Simulation summary

We ran r2SCAN+rVV10 on the ligand transfer F* + B(NMe2)3 → NMe2* + BF(NMe2)2, which hands NMe2 to a top Zn atom (originally bonded to 4 F and 1 O) on fluorinated (10-10) facet of wurtzite-phase ZnO carrying 11.9 F per square nanometre (1.34 nm² cell) (remark: other bonds change too; the product has a lower form; the surface is metastable, as it has a lower form) and found that its length of the newly formed N-Zn bond in the product is 1.94 Å.